First-principles data

We ran harmonic transition-state theory on rev-vdW-DF2 on RhH(CO)2* dissociation to Rh(CO)2* + H* at the (111) surface of rhodium (remark: this method missed its lab check on barriers) and found that its log10 of the forward rate constant in s⁻¹ (200 °C) is 11.8, its log10 of the forward rate constant in s⁻¹ (300 °C) is 12.1, its log10 of the forward rate constant in s⁻¹ (400 °C) is 12.4 and its log10 of the backward rate constant in s⁻¹ (300 °C, per site at unit coverages) is 10.9.

We ran scalar-relativistic r2SCAN on an isolated pair of neutral Cl and Ca atoms (lowest electronic state found, the interaction energy over the bare nuclei's repulsion) (remark: not checked against measurements) and found that its screening function (1.6 Å apart) is 0.00190, its screening function (1.8 Å apart) is -9.72e-05 and its screening function (2 Å apart) is -0.00131.

When the gas-phase ligand exchange GaF3 + Al(C2H5)3 → Ga(C2H5)F2 + Al(C2H5)2F is calculated with r2SCAN-D4//ωB97X-D3(BJ) (remark: not checked against measurements), the reaction enthalpy at 298 K is -146.6 kJ/mol.

When gaseous WO (name: tungsten monoxide) is calculated with binary-encounter-Bethe (BEB) theory on Hartree-Fock orbitals with an ωB97M-V threshold (remark: not checked against measurements; Hartree-Fock's electronic state may differ from DFT's; a ground state's spin is unsure), the electron-impact ionization rate coefficient (Maxwellian electrons, kT = 2 eV) is 4.9e-16 m³/s, the electron-impact ionization rate coefficient (Maxwellian electrons, kT = 3 eV) is 2.8e-15 m³/s, the electron-impact ionization rate coefficient (Maxwellian electrons, kT = 5 eV) is 1.4e-14 m³/s and the electron-impact ionization rate coefficient (Maxwellian electrons, kT = 10 eV) is 5.6e-14 m³/s.

When an ordered monolayer of the thiol C11H22S (R-SH → RS* + H*, R = undec-10-enyl, H* on a surface anion) on clean (111) facet of Cu2O (packing density 3.23 molecules/nm², 1 per supercell) is calculated with BEEF-vdW on rev-vdW-DF2 geometries (remark: this kind of calculation missed its lab check; such changes were mostly too negative; a non-stoichiometric surface may be more stable; includes a rearrangement of the surface), the change in work function on coating (the step in the vacuum level, with no band bending) is -1.06 eV.

We ran HSE06 hybrid DFT on H(i)–F(O) in alpha-quartz SiO2 [P3221] (charge -1, spin 1/2, about C1 symmetry, nucleus: Si with 1 H at 1.63 Å, 3 O at 1.67 to 1.71 Å, 1 F at 1.68 Å and 1 Si at 2.58 Å, 2.58 Å from the atom with the most spin) (remark: this charge is never the stable one) and found that its net spin on the atom (in its Voronoi cell) is 0.110 electrons, its net s spin on the atom (in its PAW sphere) is -0.002 electrons, its net p spin on the atom (in its PAW sphere) is 0.020 electrons and its net d spin on the atom (in its PAW sphere) is 0.025 electrons.

We ran HSE06 + transition-state theory with r2SCAN prefactors on H interstitial in amorphous In-Ga-Zn-O (In:Ga:Zn = 1:4:1) (S4 (174-atom structural model)) (remark: a learned potential made the glass; the activation energy is too high, to judge by measurements) and found that its activation energy of the defect's diffusivity (charge +1, 100 to 400 °C) is 1.57 eV and its log10 of the diffusivity's Arrhenius prefactor in cm²/s (charge +1, 100 to 400 °C) is -1.7.

When the N_O defect in amorphous InGaZnO4 with a low mass density of 5.53 g cm⁻³ (threefold O site in the pristine host, with Ga at 1.86 Å, Zn at 1.96 Å and In at 2.11 Å) is calculated with HISS (remark: a learned potential made the glass; not checked against measurements, and a related check on crystals missed; one site in one model), the reaction energy of filling the O vacancy (negative if favourable) (from ½N2, charge 0 when empty and -1 when filled, Fermi level at the conduction band minimum) is -0.76 eV and the reaction energy of filling the O vacancy (negative if favourable) (from ½N2, charge +2 when empty and -1 when filled, Fermi level at the conduction band minimum) is -1.39 eV.

When the gas-phase reaction Lu(OH)3⁻ → Lu(OH)2 + OH⁻ is calculated with ωB97M-V//ωB97X-D3(BJ) (remark: not checked against measurements), the dissociation energy at 0 K is 3.84 eV.

We ran HSE06 hybrid DFT on an O2_i molecule in a-In-Ga-Zn-O at an In:Ga:Zn atomic ratio of 2:1:2 (cavity-adjacent site, triplet η¹-O2 on Zn when q = 0, r(Zn–O) = 2.45 Å, terminal O not metal-coordinated) (remark: a learned potential made the glass; not checked against measurements, and a related check on crystals missed; one site in one model; includes a lasting rearrangement of the glass) and found that its effective correlation energy U is 0.41 eV.

When the reaction CH3OH* → CH3* + OH* on Ru(0001) precovered with 1.9 (EtCp) per nm² (in-plane cell area 1.59 nm²) is calculated with rev-vdW-DF2 (remark: a structure isn't fully relaxed), the C-O distance in the transition state (breaking bond) is 2.46 Å, the magnitude of the transition state's imaginary frequency (rigid slab) is 224 cm-1, the net Bader charge on the adsorbate in the transition state is -0.51 e and the zero-point correction to the forward barrier is -0.18 eV.

When O(i)–P(Si) in β-Si3N4 (charge 0, spin 1/2, about Cs symmetry, nucleus: N with 2 Si at 1.72 Å, with the most spin) is calculated with PBEsol on HSE06 geometries, the isotropic ¹⁴N hyperfine coupling a is 16.7 MHz, the axial ¹⁴N hyperfine coupling b (A∥ = a + 2b) is 31.2 MHz, the quadrupole coupling eQVzz/h of ¹⁴N is 4.30 MHz and the net spin on the atom (in its Voronoi cell) is 0.660 electrons.